Simulation summary

Li4Ca3Si2N6 [C2/m]
functional: HSE06
calculated E_g^dir: 3.60 eV

RbBiO2 [C2/c]
functional: r2SCAN
high-frequency dielectric constant: 3.70
lowest optic-mode frequency ω_opt,min: 59 cm⁻¹
frequency of the highest optical mode at the Γ point (LO–TO splitting included): 592 cm⁻¹